Computed values

[r2SCAN + defect scattering theory] ditantalum silicide (#140) (remark: not checked against measurements; this defect holds the excess only below a site fraction of about 4e-07 at 400 °C; spin-orbit coupling would change it): residual resistivity per at.% excess Ta in the dilute limit, with Si vacancies as the compensating defect = 45.0 μΩ·cm